First-principles data

Mo4S6TeSe, free-standing 2D crystal by r2SCAN meta-GGA (remark: doubtful: it includes the strain energy of another functional's geometry) => mixing energy relative to isostructural Mo2S3Se and Mo2S3Te sheets -1.096 meV atom⁻¹